Computed values

We ran r2SCAN meta-GGA on a Zn atom (bonded to 4 O at 1.91 to 2.07 Å) in non-crystalline In–Ga–Zn oxide with [In]:[Ga]:[Zn] = 3:1:2 (defect-free, quenched sample 2) (remark: such values missed their lab check; a learned potential made the glass) and found that its quadrupole coupling C_Q of ⁶⁷Zn is -26.7 MHz and its field-gradient asymmetry η is 0.62.